First-principles data

formula	system	theory	remark	result
clean β-Si3N4(0001) surface	C atom (in C3H9Si; bonded to 3 H and Si; C-Si 1.87 Å) of the adsorbed product of the step SiMe3(NMe2) → SiMe3* + NMe2*, coverage 0.67 per nm²	r2SCAN ΔSCF on r2SCAN+rVV10 geometries	not checked against measurements; the surface is metastable, as it has a lower form; the product may have lower forms	C 1s binding energy shift vs. C bound to 3 H and Si in gas-phase DMATMS 0.10 eV
bare (010) surface of NiSi (space group Pnma, b < a and b < c)	C atom (bonded to H, O and 2 C) of intact adsorbed AlMe2(OiPr), coverage 0.44 per nm²	RPBE ΔSCF on r2SCAN+rVV10 geometries	not checked against measurements; the thin slab distorts; the surface is metastable, as it has a lower form; at best metastable, as a reacted form is lower	core-level C 1s binding-energy shift (relative to C bonded to H, O and 2 C in gaseous AlMe2(OiPr), after adding the adsorbate-free surface's work function) -0.61 eV
hydrogen-passivated Si0.5Ge0.5(100)-2×1 surface (one H on each dimer atom)	C atom (in C2H6Al; bonded to 3 H and Al; one of 2 alike) of the adsorbed product of the step Si-H* + AlMe3 → Si-AlMe2* + CH4, coverage 0.82 per nm²	r2SCAN ΔSCF on r2SCAN+rVV10 geometries	not checked against measurements; one random arrangement of the alloy; the product may have lower forms	ΔBE(C 1s) vs. C bonded to 3 H and Al in AlMe3(g) -0.96 eV; C 1s BE shift (initial-state only, vs. C bound to 3 H and Al in Me3Al gas) 0.51 eV; screening (final-state) component of the C 1s XPS shift relative to C bonded to 3 H and Al in free Al(CH3)3 molecules -1.47 eV
bare α-Al2O3(1-102)	C atom (in C2H5S; bonded to 2 H, C and S) of reacted EtSH (split into C2H5S (on Al) and H (on O)), coverage 0.82 per nm²	PBEsol ΔSCF on r2SCAN+rVV10 geometries	not checked against measurements; other products may be lower	CLS of C 1s relative to C bonded to 2 H, C and S in ethanethiol vapour -1.26 eV
Mo(110), with half a layer of O in threefold hollows (2×1)	C atom (in C6H14N; bonded to H, N and 2 C; C-N 1.50 Å, C-C 1.53 Å) of the adsorbed product of the step SiH3(NiPr2) → SiH3* + NiPr2*, coverage 0.89 per nm²	RPBE ΔSCF on r2SCAN+rVV10 geometries	not checked against measurements; the product may have lower forms	core-level C 1s binding-energy shift (relative to C bonded to H, N and 2 C in gaseous SiH3(NiPr2), after adding the adsorbate-free surface's work function) -1.27 eV
clean Ru(0001) surface	C atom (bonded to H and 2 C, and to Ru of the surface; one of 2 alike) of intact adsorbed pyridine, coverage 0.99 per nm²	r2SCAN ΔSCF on r2SCAN+rVV10 geometries	not checked against measurements	core-level C 1s binding-energy shift (relative to C bonded to H and 2 C in gaseous pyridine, the lower in binding energy of 2 such, after adding the adsorbate-free surface's work function) -1.41 eV; initial-state part of the C 1s shift (relative to C bonded to H and 2 C in gaseous pyridine, the lower in binding energy of 2 such, after adding the adsorbate-free surface's work function) 1.48 eV; final-state (screening) part of the C 1s shift (relative to C bonded to H and 2 C in gaseous pyridine, the lower in binding energy of 2 such, after adding the adsorbate-free surface's work function) -2.89 eV
clean MgO(100) slab	C atom (bonded to 2 H, C and Ga; one of 3 alike) of intact adsorbed GaEt3, coverage 0.71 per nm²	PBEsol ΔSCF on r2SCAN+rVV10 geometries	not checked against measurements	ΔBE(C 1s) relative to C bonded to 2 H, C and Ga in gaseous GaEt3 -1.50 eV
hydroxylated m-HfO2(-111) surface with terminal OH, bridging OH and H2O coverages of 2.3, 2.3 and 2.3 nm⁻²	C atom (in C4F5; bonded to 2 F and C) of reacted hexafluorobutadiene (split into F (on Hf) and C4F5 (on O)), coverage 0.76 per nm²	r2SCAN ΔSCF on r2SCAN+rVV10 geometries	not checked against measurements; other products may be lower; less sure, as electrons probably drifted into a level that the hole pulls down	ΔE_B(C 1s) relative to C coordinated by 2 F and one C in C4F6 gas -2.07 eV; core-hole screening contribution to the C 1s binding energy shift with respect to C bound to 2 F and another C in gaseous C4F6 -1.13 eV
α-cristobalite SiO2(101) with 4.9 single silanols per nm²	C atom (in C16H36MgN4; bonded to 3 H and C; C-C 1.52 Å; one of 8 alike) of reacted bis(N,N'-diisopropylacetamidinato)magnesium (turned into C16H36MgN4 (with H2 from the slab, on O)), coverage 0.61 per nm²	r2SCAN ΔSCF on r2SCAN+rVV10 geometries	not checked against measurements; other products may be lower	core-level C 1s binding-energy shift (relative to C bonded to 3 H and C in gaseous Mg(iPr-amd)2, a mean over 8 such atoms) 0.54 eV; initial-state part of the C 1s shift (relative to C bonded to 3 H and C in gaseous Mg(iPr-amd)2, a mean over 8 such atoms) 1.27 eV; final-state (screening) part of the C 1s shift (relative to C bonded to 3 H and C in gaseous Mg(iPr-amd)2, a mean over 8 such atoms) -0.73 eV
W(110) surface with a 1/2 ML (2×1) oxygen overlayer in threefold sites	C atom (in C3H9Si; bonded to 3 H and Si; one of 3 alike) of reacted SiMe3Cl (split into C3H9Si (on O) and Cl (on W)), coverage 0.88 per nm²	r2SCAN ΔSCF on r2SCAN+rVV10 geometries	not checked against measurements; other products may be lower	C 1s core-level shift relative to C bonded to 3 H and Si in gas-phase SiMe3Cl (adsorbate-free surface's work function added) -0.95 eV; initial-state part of the C 1s shift (relative to C bonded to 3 H and Si in gaseous SiMe3Cl, after adding the adsorbate-free surface's work function) 0.71 eV; final-state (screening) part of the C 1s shift (relative to C bonded to 3 H and Si in gaseous SiMe3Cl, after adding the adsorbate-free surface's work function) -1.66 eV
gaseous 3-hexyne	C atom (bonded to 2 H and 2 C; one of 2 alike), isolated molecule	all-electron r2SCAN ΔSCF on r2SCAN+rVV10 geometries	-	ΔE_B(C 1s) relative to C bound to 4 H in CH4(g) 0.43 eV
wurtzite ZnO(10-10) bearing 11.9 F per nm² after fluorination	C atom (bonded to 3 H and C) of intact adsorbed acetic acid, coverage 0.75 per nm²	r2SCAN ΔSCF on r2SCAN+rVV10 geometries	not checked against measurements; the surface is metastable, as it has a lower form	ΔE_B(C 1s) relative to C coordinated by 3 H and one C in AcOH gas -0.08 eV; initial-state contribution to the C 1s core-level shift relative to C bonded to 3 H and C in gas-phase AcOH 1.04 eV; core-hole screening contribution to the C 1s binding energy shift with respect to C bound to 3 H and another C in gaseous AcOH -1.12 eV
clean Ta(110) surface	C atom (in C3H9Si; bonded to 3 H and Si, and to Ta of the surface; one of 2 alike) of reacted SiMe3Cl (split into C3H9Si (on Ta) and Cl (on Ta)), coverage 0.81 per nm²	PBEsol ΔSCF on r2SCAN+rVV10 geometries	not checked against measurements; other products may be lower	C 1s core-level shift relative to C bonded to 3 H and Si in gas-phase SiMe3Cl (adsorbate-free surface's work function added) -1.33 eV
hydrogen-passivated Ge(100)-2×1 surface with a single H on every dimer atom	C atom (in C9H24HfN3; bonded to 3 H and N; one of 3 alike) of the adsorbed product of the step Ge-H* + Hf(NEtMe)4 → Ge-Hf(NEtMe)3* + HNEtMe, coverage 0.78 per nm²	HSE06 ΔSCF on r2SCAN+rVV10 geometries	not checked against measurements; the product may have lower forms	carbon 1s core-electron binding-energy shift relative to C bonded to 3 H and N in gaseous Hf(NEtMe)4, averaged over 4 such atoms -0.65 eV
bare hexagonal La2O3(0001)	C atom (in C4F3; bonded to 2 C, and to La of the surface) of reacted hexafluorobutadiene (split into 3 × F (on La) and C4F3 (on La and O)), coverage 0.83 per nm²	r2SCAN ΔSCF on r2SCAN+rVV10 geometries	not checked against measurements; other products may be lower; a little less sure, as it converged slowly	ΔBE(C 1s) vs. gas-phase C4F6 C bonded to 2 C and F -5.00 eV; final-state (screening) part of the C 1s shift (relative to C bonded to 2 C and F in gaseous C4F6) -2.08 eV
distorted, bare (100) slab of cubic TaN	C atom (bonded to H and 2 C, and to Ta of the surface; C-C 1.36 to 1.47 Å, C-surface Ta 2.85 Å; one of 2 alike) of intact adsorbed MgCp2, coverage 0.65 per nm²	PBEsol ΔSCF on r2SCAN+rVV10 geometries	not checked against measurements; the thin slab distorts; the surface is metastable, as it has a lower form; partly dissociated, with a bond stretched by over 18%; the slab is probably too thin, so it may be 0.4 eV off	core-level C 1s binding-energy shift (relative to C bonded to H, 2 C and Mg in gaseous MgCp2, after adding the adsorbate-free surface's work function) -2.01 eV